## CN3Nb2Ti2 (P4mm)
r²SCAN results
volume: 10.3 Å³ per atom

## BaSrAgBi (F-43m), (110) surface, 8.6 Å film
HSE results
calculated band gap: 0.15 eV

## BiIn2Mg (P4/mmm), thallium at the indium position, sublattice concentration 1/16
GGA-PBEsol results
remark: doubtful
substitution energy: -0.03 eV

## BaCo2N2, (101) surface slab, ~8 Å thick, indexed on the ordered crystal's axes, outermost Co replaced by Zn
BEEF-vdW results
work function: 3.68 eV

## MgPRb (P4/nmm)
HSE results
hole mass (harmonic mean over directions): 0.710 m_e

## AlCo3NbNi3 (Amm2), tin at the aluminum position, sublattice concentration 1/4
GGA-PBEsol results
substitution energy: 1.03 eV

## AgNiPt4 (P4/mmm), (101) face, t_film = 10.7 Å
r2SCAN+rVV10 results
density of states within about 0.2 eV of the Fermi level: 0.753 states/eV per atom
spin polarisation near the Fermi level: -14.54 %
largest spin moment on one atom: 1.248 μB

## Sn2Ge3C (Cm)
r2SCAN+SOC results
density of states within about 0.4 eV of the Fermi level: 0.057 states/eV per atom